{"formula": "CdSe₅Zn₄", "sg": "Cm", "xc": "PBEsol+D3(BJ)", "CBM effective mass [mₑ]": 0.08}
{"formula": "Ge₄Mo₂Si₂W", "sg": "C2/m", "case": "(001) slab, film thickness 18.7 Å", "xc": "PBE", "work function Φ [eV]": 4.41}